| crystal | symmetry | method | hydrostatic pressure coefficient of the energy gap [meV/GPa] | calculated slope of E$_{g}$ versus the natural logarithm of volume [eV] | calculated direct-gap volume deformation potential a$_{V}$ [eV] | bulk modulus B [GPa] |
|---|---|---|---|---|---|---|
| PbPd(IO3)4 | P1 | DFT-r2SCAN | 1.8 | -0.04 | -0.27 | 24.5 |